Crystal; Space group; Functional; Result
LaPdSi; P6_3/mmc; DFT (PBEsol); calculated band gap 0.0 eV
LiSnBr3; P21/m; optB88-vdW; formation enthalpy -1.4 eV per atom